At the DFT (r2SCAN) level, the (110) surface of MgZrRhZn [F-43m] (9.1 Å film) shows a γ_surf of 1.51 J/m².
At the EAM (force field) level, the (0001) surface of Ta3W4Mo2 [P-3m1] (16.5 Å film) shows a γ_surf of 3.00 J/m².
At the DFT (LDA) level, a (100) slab of ordered InP0.6Sb0.4 [C2] (t_film = 19.4 Å) (remark: doubtful: it includes the strain energy of another functional's geometry) shows a γ_surf of 0.86 J/m².
At the DFT (PBEsol) level, the (010) surface of CdZnO2 [Cmc21] (19.0 Å film) shows a γ_surf of 1.11 J/m².
At the DFT (PBEsol) level, a (010) slab of ordered In0.2Ga0.8As [Cm] (t_film = 6.1 Å) shows a γ_surf of 0.68 J/m².
According to DFT (LDA), a (111) slab of delta-titanium hydride (t_film = 7.6 Å) (remark: doubtful: it includes the strain energy of another functional's geometry) has a γ_surf of 1.77 J/m².
According to vdW-DF3-opt1, a (110) slab of ordered YAs0.2Sb0.8 [I4/mmm] (t_film = 12.1 Å) (remark: doubtful: it includes the strain energy of another functional's geometry) has a γ_surf of 0.73 J/m².
At the PET-OMat-S (machine-learned potential) level, a (001) slab of VTiO4 [C2/m] (t_film = 12.3 Å) shows a γ_surf of 0.66 J/m².